Computed values

## ZrB2 in P6/mmm, interstitial F, most favorable position, F surrounded by 3 Zr and 8 B atoms
r2SCAN results
energy quantum of the softest of the three localised fluorine vibrations with the host held fixed: 36 meV
energy quantum of the second-highest of the three localised fluorine vibrations with the host held fixed: 76 meV
highest vibrational mode energy ħω of F (host atoms fixed): 76 meV